With PBEsol, we obtain for Cd3SSe2 (space group Immm, orthorhombic) a volume of 21.3 Å3/atom. With PBE+D3, we obtain for In3Sb3SeTe5S3 (space group Cm, monoclinic) a volume of 28.7 Å3/atom.